Computed values

orthorhombic ordered LiFeP0.25As0.75 (space group Amm2, #38) by MACE-MPA-0 (machine-learned potential) => G_VRH 36.87 GPa, aggregate Young's modulus Y (VRH) 93.91 GPa
trigonal Mo1 Nb1 P4 Ta2 (space group P3m1, #156) by PET-OMat-S (machine-learned potential) => G_VRH 124.2 GPa, aggregate Young's modulus Y (VRH) 307.5 GPa, elastic stiffness constant C11 284.6 GPa, elastic stiffness constant C12 114.8 GPa, elastic stiffness constant C13 139.0 GPa, elastic stiffness constant C33 448.2 GPa